Simulation summary

BiLaCs<sub>2</sub>Se<sub>4</sub> [P2/m, #10]
functional: HSE06
calculated widest gap near the Fermi level: 2.298 eV
calculated gap between filled and empty levels: 2.298 eV

ordered Sn<sub>0.125</sub>Ge<sub>0.25</sub>Si<sub>0.625</sub> [I-42m, #121], neutral Si<sub>Ge</sub> center, periodic cell with 32 atoms
functional: PBEsol
calculated widest gap near the Fermi level: 0.402 eV
calculated gap between filled and empty levels: 0.402 eV

W3Se2Te4 [P-6m2]
functional: rVV10
calculated widest gap near the Fermi level: 0.396 eV
calculated gap between filled and empty levels: 0.396 eV

Ga<sub>3</sub>In<sub>3</sub>PAs<sub>5</sub> [Pm, #6], neutral V<sub>As</sub> center (site 2 of 5), periodic cell with 24 atoms
functional: HSE06
calculated widest gap near the Fermi level: 0.381 eV
calculated gap between filled and empty levels: 0.000 eV

CsH [P6<sub>3</sub>/mmc, #194], neutral V<sub>Cs</sub> center, periodic cell with 36 atoms
functional: HSE06
calculated widest gap near the Fermi level: 3.192 eV
calculated gap between filled and empty levels: 0.000 eV
measured: CsH (Fm-3m): band gap = 4.4 eV (at zero pressure)

ordered Mg<sub>0.25</sub>Cd<sub>0.25</sub>Zn<sub>0.5</sub>O [P-42m, #111], neutral Zn<sub>Mg</sub> center, periodic cell with 32 atoms
functional: LDA
calculated widest gap near the Fermi level: 0.554 eV
calculated gap between filled and empty levels: 0.554 eV

Zn<sub>3</sub>SSe<sub>2</sub> [Cm, #8], Te<sub>Se</sub> center (site 1 of 4), on 1 of 12 sublattice sites
functional: DD-PBE0
calculated widest gap near the Fermi level: 2.574 eV
calculated gap between filled and empty levels: 2.574 eV

AlCoBe<sub>4</sub> [F-43m, #216], Ni<sub>Co</sub> center, on 1 of 8 sublattice sites
functional: HSE06
calculated widest gap near the Fermi level: 0.334 eV
calculated gap between filled and empty levels: 0.000 eV

Ti<sub>2</sub>ZrGeO<sub>8</sub> [Cm, #8], neutral V<sub>O</sub> center (site 3 of 8), periodic cell with 36 atoms
functional: r2SCAN
calculated widest gap near the Fermi level: 1.944 eV
calculated gap between filled and empty levels: 1.944 eV

Sn<sub>6</sub>GeSi<sub>5</sub> [P3m1, #156]
functional: r2SCAN0
remark: doubtful
calculated widest gap near the Fermi level: 0.778 eV
calculated gap between filled and empty levels: 0.778 eV

In6GaP3As4 [R3m], Te substituting for As (site 4 of 4), 1 in 16
functional: HSE06
calculated widest gap near the Fermi level: 0.610 eV
calculated gap between filled and empty levels: 0.000 eV

SnGa<sub>2</sub>MgAs<sub>4</sub> [I-42m, #121]
functional: HSE06
calculated widest gap near the Fermi level: 1.121 eV
calculated gap between filled and empty levels: 1.121 eV